Computed values

- Ca8 In2 Ir1 (space group C2/m): r²SCAN 450 nm reflectance 51 %, 550 nm reflectance 54 %, 633 nm reflectance 57 %, 650 nm reflectance 57 %